First-principles data

HfSn₂GeO₈ (No. 10) / GGA-PBEsol / ΘD (elastic) 540.5 K